rev-vdW-DF2 gives CH2CH2I adsorbed on Mo(110) precovered with 2.7 CH2CHCH2 per nm² (1.12 nm² cell) (remark: this method missed its lab check on clean surfaces; an adsorbed state may be short-lived) a change in E_ads with respect to the pristine surface (positive = less strongly bound) of 0.04 eV.